Simulation summary

When the (10-11) facet of trigonal Ti2SnO6 (P-31m, trigonal) (12.4 Å film) is calculated with PBEsol, the surface formation energy is 0.85 J/m².
We ran PBEsol on Sr substituting for Dy in Ba3Dy2O5Cl2 (Fmmm) (1 in 4) and found that its energy of substitution is 2.54 eV.